Calculated properties

formula & space group & system & method & remark & result \\
\hline
Ta$_8$Cr & I4/mmm, No. 139 & - & MACE-MPA-0 (machine-learned potential) & without LO-TO splitting & highest Γ-point phonon frequency 185 cm^-1 \\
HfZr$_4$Zn$_3$ & P4/mmm, No. 123 & tantalum replacing zirconium ($\mathrm{Ta_{Zr}}$) (next to 4 Hf, 4 Zn and 4 Zr), 1 out of 16 & r2SCAN+SOC & doubtful: it includes the strain energy of another functional's geometry & substitution energy 0.71 eV \\
Hf$_4$V$_3$Fe$_3$W$_2$ & R-3m, No. 166 & - & r²SCAN & - & crystal density 12.12 g/cm^3; mean NN distance 2.694 Å; unit cell dimension a 5.124 Å; c-axis lattice parameter 50.69 Å; average distance from Hf to its 16 nearest neighbors 3.048 Å \\
MgAg$_2$SiSSe$_3$ & Cm, No. 8 & (0 1 0) surface, film 8.1 angstroms in thickness & GGA-PBEsol & - & surface energy 0.44 J/m² \\
TiNbSn4 & I4/mcm & neutral Nb-on-Sn antisite, 24-atom cell & r2SCAN+rVV10 & - & electronic density of states near the Fermi level (within about 0.4 eV) 0.563 states/eV per atom \\
Ag$_6$GeSO$_8$ & I4$_1$/amd, No. 141 & - & HSE & doubtful & calculated widest band gap in the vicinity of the Fermi level 0.802 eV \\
Sr$_2$CaPd$_4$Sb$_3$ & P-4m2, No. 115 & neutral vacancy on the palladium sublattice ($\mathrm{V_{Pd}}$) (site 2 of 3), 30-atom host supercell & r2SCAN+SOC & - & electronic density of states near the Fermi level (within about 0.4 eV) 0.428 states/eV per atom \\
rhombohedral Ba2AuN & R-3m & (11-20) surface plane, 14.0 Å film & HSE12s+SOC & - & CBM depth below vacuum 1.98 eV \\
SnGe4Si7 & Cm & - & GFN1-xTB (tight binding) & - & volume 23.5 Å3/atom \\
PuOF & P4/nmm & - & r²SCAN & doubtful: it includes the strain energy of another functional's geometry & formation energy -3.87 eV per atom \\
ZrRhAs & F-43m, No. 216 & (1 1 0) surface, film 4.3 angstroms in thickness & HLE17 & - & ionization potential (IP) 4.61 eV \\
In$_3$AlAsSb$_3$ & C2, No. 5 & - & r²SCAN & - & unit cell dimension a 8.984 Å; unit-cell edge length b 12.66 Å; c-axis lattice parameter 4.494 Å \\
cadmium chromium sulfide (CdCr$_2$S$_4$) & I4$_1$/amd, No. 141 & - & r²SCAN & - & unit cell dimension a 7.273 Å; c-axis lattice parameter 10.28 Å \\
NbNi$_2$Al & P6$_3$/mmc, No. 194 & - & HSE & - & electronic density of states near the Fermi level (within about 0.2 eV) 0.405 states/eV per atom \\
WSeTe & Pmmn & P substituting for Se, 1 in 8 & SCAN+rVV10 & doubtful & total magnetic moment per cell 0.362 μ_B; largest atomic spin magnetic moment 0.065 μ_B \\
AuAgSb & F-43m, No. 216 & (1 1 0) surface, film 4.5 angstroms in thickness & optB88-vdW & doubtful: it includes the strain energy of another functional's geometry & surface energy 0.73 J/m² \\